{"formula": "(1,5-cyclooctadiene)dimethylplatinum adsorbed on bare Cu(111)", "case": "undissociated, 1.14 molecules/nm²", "xc": "r²SCAN+rVV10 in VASP", "remark": "this method missed its lab check", "adsorption energy (negative if bound) [eV]": -1.14}